{"formula": "ScNbCo2Sn2", "sg": "R3m", "xc": "DFT (LDA)", "DOS within ~0.2 eV of EF [states/eV per atom]": 1.145}
{"formula": "intermetallic Pb2Pd", "sg": "I4/mmm, no. 139", "xc": "PBE+D3(BJ)", "DOS within ~0.2 eV of EF [states/eV per atom]": 0.597, "average electron speed at the Fermi level [10⁵ m/s]": 7.947, "Hill-averaged shear modulus GH [GPa]": 13.58, "Young's modulus E in the Hill approximation [GPa]": 37.96, "elastic stiffness c11 [GPa]": 89.72, "elastic stiffness c12 [GPa]": 51.69}
{"formula": "tungsten tin selenide WSnSe4", "case": "nanosheet", "xc": "DFT-PBE", "DOS within ~0.2 eV of EF [states/eV per atom]": 0.429}
{"formula": "As3 Ga1 P1 Sb3", "sg": "Pmm2, no. 25", "xc": "DFT-PBE", "DOS within ~0.2 eV of EF [states/eV per atom]": 0.226}
{"formula": "niobium phosphide NbP", "sg": "P-6m2, no. 187", "xc": "DFT-PBEsol", "DOS within ~0.2 eV of EF [states/eV per atom]": 0.250, "average electron speed at the Fermi level [10⁵ m/s]": 3.210, "total-energy difference E − E_I41md [meV/atom]": 10.02}
{"formula": "ReTeSe", "case": "sheet", "xc": "DFT-PBE", "DOS within ~0.2 eV of EF [states/eV per atom]": 0.631, "average in-plane Young's modulus Y2D [N/m]": 94.02}
{"formula": "Al4 As1 N2 P1", "sg": "Pm, no. 6", "xc": "DFT-PBE", "DOS within ~0.2 eV of EF [states/eV per atom]": 0.088}
{"formula": "Mn", "sg": "I4/mmm, no. 139", "case": "at 6 GPa", "xc": "DFT (LDA)", "DOS within ~0.2 eV of EF [states/eV per atom]": 1.363, "average electron speed at the Fermi level [10⁵ m/s]": 4.389}
{"formula": "Ge1 Si1 W1", "sg": "Cm, no. 8", "case": "uniaxial [100] strain of +2.4%", "xc": "DFT-PBEsol", "DOS within ~0.2 eV of EF [states/eV per atom]": 0.185, "E_strained − E_unstrained [meV/atom]": 10.19, "uniaxial stress σ (positive in tension) [GPa]": 9.256}
{"formula": "cesium copper fluoride Cs2CuF6", "sg": "Fm-3m, no. 225", "case": "uniaxial [111] strain of -3%", "xc": "DFT-PBEsol", "DOS within ~0.2 eV of EF [states/eV per atom]": 0.604, "spin polarization near the Fermi level [%]": 99.89, "maximum local spin moment [Bohr magnetons]": 0.479}
{"formula": "D022 VPd3", "sg": "I4/mmm", "case": "+2.4% biaxial strain in the (001) plane", "xc": "DFT-PBE", "DOS within ~0.2 eV of EF [states/eV per atom]": 0.845, "average electron speed at the Fermi level [10⁵ m/s]": 2.817, "spin polarization near the Fermi level [%]": 34.22, "maximum local spin moment [Bohr magnetons]": 0.553}
{"formula": "lead germanide PbGe", "sg": "P6_3mc, no. 186", "case": "constrained to the SnGe lattice", "xc": "DFT-PBEsol", "DOS within ~0.2 eV of EF [states/eV per atom]": 0.133}
{"formula": "cobalt nickel silicide CoNiSi", "sg": "Amm2, no. 38", "xc": "DFT-PBEsol", "DOS within ~0.2 eV of EF [states/eV per atom]": 0.877, "spin polarization near the Fermi level [%]": -27.19, "maximum local spin moment [Bohr magnetons]": 0.649}
{"formula": "intermetallic Ta2W3", "sg": "Fmmm, no. 69", "case": "uniaxial [100] strain of -1%", "xc": "RPBE", "DOS within ~0.2 eV of EF [states/eV per atom]": 0.549}
{"formula": "Cl3 N1 Zn3", "sg": "Pm-3m, no. 221", "xc": "DFT-PBEsol", "remark": "doubtful", "DOS within ~0.2 eV of EF [states/eV per atom]": 0.028}
{"formula": "Pt3 S4 Se2", "sg": "P-3m1, no. 164", "xc": "DFT-PBE", "remark": "doubtful", "DOS within ~0.2 eV of EF [states/eV per atom]": 0.144}
{"formula": "MnCoNi6", "sg": "R-3m", "case": "at 8 GPa", "xc": "DFT (LDA)", "DOS within ~0.2 eV of EF [states/eV per atom]": 1.454, "spin polarization near the Fermi level [%]": -19.79, "maximum local spin moment [Bohr magnetons]": 2.700}
{"formula": "GeSiCSn", "sg": "P3m1", "xc": "MS2", "DOS within ~0.2 eV of EF [states/eV per atom]": 0.042}
{"formula": "manganese cobalt gallium nitride Mn2CoGaN", "sg": "P4/mmm, no. 123", "case": "+2.25% [100]/[001] shear strain", "xc": "DFT-PBE", "DOS within ~0.2 eV of EF [states/eV per atom]": 0.848, "spin polarization near the Fermi level [%]": 8.11, "maximum local spin moment [Bohr magnetons]": 1.365, "E_strained − E_unstrained [meV/atom]": 1.411, "σ_shear [GPa]": 1.857}
{"formula": "intermetallic LuIn3", "sg": "Pm-3m, no. 221", "xc": "r2SCAN+SOC", "DOS within ~0.2 eV of EF [states/eV per atom]": 0.414, "Hill-averaged shear modulus GH [GPa]": 27.41, "Young's modulus E in the Hill approximation [GPa]": 71.75, "elastic stiffness c11 [GPa]": 98.92, "elastic stiffness c12 [GPa]": 44.27, "elastic stiffness c44 [GPa]": 27.47}
{"formula": "bismuth phosphide Bi3P4", "case": "nanosheet", "xc": "DFT (LDA)", "DOS within ~0.2 eV of EF [states/eV per atom]": 0.654}
{"formula": "Ge1 Pt6 Si2", "sg": "P-62m, no. 189", "case": "-2% isotropic strain within the (0001) plane", "xc": "PW91", "DOS within ~0.2 eV of EF [states/eV per atom]": 0.238}
{"formula": "zirconium nickel silicide Zr3NiSi4", "sg": "Pm, no. 6", "case": "constrained to the Zr3TiSi4 lattice", "xc": "DFT (LDA)", "DOS within ~0.2 eV of EF [states/eV per atom]": 0.555}
{"formula": "silver lead aluminum arsenide AgPbAlAs2", "sg": "Pmmm, no. 47", "xc": "SCAN", "DOS within ~0.2 eV of EF [states/eV per atom]": 0.347}
{"formula": "intermetallic Mn3Ag2Cu5", "sg": "P4/mmm, no. 123", "case": "+1.6% isotropic strain within the (001) plane", "xc": "DFT-PBEsol", "DOS within ~0.2 eV of EF [states/eV per atom]": 0.599, "spin polarization near the Fermi level [%]": -51.41, "maximum local spin moment [Bohr magnetons]": 3.431}
{"formula": "OsIrSe4", "sg": "P2/m", "case": "at 2 GPa", "xc": "DFT (LDA)", "DOS within ~0.2 eV of EF [states/eV per atom]": 0.871}
{"formula": "rocksalt LaS", "xc": "DFT-PBEsol", "DOS within ~0.2 eV of EF [states/eV per atom]": 0.542, "average electron speed at the Fermi level [10⁵ m/s]": 7.302, "Hill-averaged shear modulus GH [GPa]": 43.44, "Young's modulus E in the Hill approximation [GPa]": 112.3, "elastic stiffness c11 [GPa]": 222.9, "elastic stiffness c12 [GPa]": 24.19}
{"formula": "ZrSnS2Se2", "case": "sheet, -0.5% biaxial strain in its plane", "xc": "DFT-PBE", "remark": "doubtful", "DOS within ~0.2 eV of EF [states/eV per atom]": 0.129}
{"formula": "chromium gallium oxide Cr3GaO", "sg": "Pm-3m, no. 221", "case": "at 5 GPa", "xc": "DFT-PBEsol", "DOS within ~0.2 eV of EF [states/eV per atom]": 0.932}
{"formula": "intermetallic TlGaBi2", "sg": "P4/mmm, no. 123", "case": "uniaxial [100] strain of +1.6%", "xc": "LAK", "DOS within ~0.2 eV of EF [states/eV per atom]": 0.486, "uniaxial stress σ (positive in tension) [GPa]": 0.428}
{"formula": "Bh CoPt", "sg": "P-6m2", "case": "at 4 GPa", "experiment": "CoPt (CuAuI type, P4/mmm) at ambient pressure: ordered moment 1.6 μB (for Co, atomically ordered)", "xc": "LAK", "DOS within ~0.2 eV of EF [states/eV per atom]": 0.777, "average electron speed at the Fermi level [10⁵ m/s]": 4.529, "spin polarization near the Fermi level [%]": -66.39, "maximum local spin moment [Bohr magnetons]": 2.137}
{"formula": "silver tantalum phosphide AgTaP2", "sg": "R-3m, no. 166", "xc": "vdW-DF-C09", "DOS within ~0.2 eV of EF [states/eV per atom]": 0.342, "average electron speed at the Fermi level [10⁵ m/s]": 4.048}